Q: What does DFT-r2SCAN give for the ordered PbS0.8Se0.2 (001) surface [I4/m] (11.9 Å thick film)?
A: The ionization potential is 4.6 eV.

Q: What does DFT (LDA) give for the Ga5NAs4 (100) surface [Imm2] (5.8 Å thick film)?
A: The ionization potential is 5.2 eV.

Q: What does HISS give for the (010) surface of Ba3MoO6 [C2/m] (6.0 Å film)?
A: The ionization potential is 5.6 eV.

Q: What does vdW-DF-C09 give for the (110) surface of MgTl2Cl4 [C2/m] (10.8 Å film)?
A: The ionization potential is 6.0 eV.

Q: What does DFT-r2SCAN give for the ordered Sc0.5Al0.5N (001) surface [P4/nmm] (8.4 Å thick film)?
A: The ionization potential is 3.2 eV.

Task: estimate the DFT (LDA) result for the (110) surface of B4CO4 [I-4] (16.1 Å film).
Answer: ionization potential 7.2 eV

Task: estimate the DFT-HSE06 result for the HgBeS2 (100) surface [Pmn21] (7.4 Å thick film).
Answer: ionization potential 6.7 eV

Q: What does DFT-HSE06 give for the BiMnCsCl6 (11-20) surface [P312] (6.8 Å thick film)?
A: The ionization potential is 7.7 eV.

Q: What does HISS give for the TiZnO3 (010) surface [Cmc21] (13.7 Å thick film)?
A: The ionization potential is 7.7 eV.

Task: estimate the DFT-HSE06 result for the Bi2O2Se (100) surface [C2/c] (4.1 Å thick film).
Answer: ionization potential 5.1 eV
As measured, Bi2O2Se (I4/mmm) has an ionisation energy of 5.1 eV (n-type, valence band level).

Task: estimate the rMS-RPBEl result for a freestanding sheet of ordered Hf0.5Ti0.5PtSe4 (remark: doubtful).
Answer: ionization potential 5.2 eV

Task: estimate the DFT-HSE06 result for a (100) film of CuAsSe2 (about 8 Å thick (on the ordered crystal's own axes), with P for the outermost As).
Answer: ionization potential 5.6 eV

Q: What does DFT-r2SCAN give for the NiRuSrO6 (11-20) surface [P312] (5.0 Å thick film)?
A: The ionization potential is 6.4 eV.

Q: What does r²SCAN+D3(BJ)-ATM give for the (010) surface of CsOsNO3 [Pnma] (7.3 Å film)?
A: The ionization potential is 7.3 eV.

Task: estimate the DFT-HSE06 result for a freestanding sheet of MnS2.
Answer: ionization potential 6.1 eV

Task: estimate the PBEsol+D3(BJ) result for the HgBaAsF (100) surface [P4/nmm] (8.9 Å thick film).
Answer: ionization potential 3.1 eV

Q: What does BEEF-vdW give for the MnKF4 (010) surface [P21/c] (7.7 Å thick film)?
A: The ionization potential is 5.8 eV.

Task: estimate the r²SCAN+rVV10 result for the AlSc2Y3N6 (010) surface [C2/m] (14.7 Å thick film).
Answer: ionization potential 3.0 eV

Task: estimate the HISS+SOC result for the TiLaO3 (100) surface [C2/m] (13.1 Å thick film).
Answer: ionization potential 1.7 eV

Task: estimate the DFT-PBEsol result for the (001) surface of Sn2Se3 [Pnma] (21.4 Å film).
Answer: ionization potential 5.0 eV

Q: What does DFT-PBEsol give for the (001) surface of TaIrO4 [C2/m] (12.7 Å film)?
A: The ionization potential is 4.3 eV.

Q: What does PBEsol+D3(BJ) give for the ordered Hg0.2Zn0.8S0.6Te0.4 (11-20) surface [R3m] (6.1 Å thick film)?
A: The ionization potential is 5.5 eV.

Task: estimate the r²SCAN+D3(BJ)-ATM result for the (110) surface of BeCd2O3 [Cmc21] (10.0 Å film).
Answer: ionization potential 5.4 eV

Task: estimate the HISS+SOC result for the (010) surface of MgCdS2 [Pmc21] (14.1 Å film).
Answer: ionization potential 7.4 eV